Formula & System & Theory & Remark & Segregation energy from its most stable site in bulk Ru (negative if bound) [eV] \\
\hline
interstitial-site N at the 70° asymmetric boundary joining (10 -6 -4 1) and (8 -6 -2 -9) grain surfaces in Ru (hcp) & MLIP stability rank 1/130 (rank 1 most stable), solute coverage 0.99 atoms/nm² & RPBE & not checked against measurements & -2.08 \\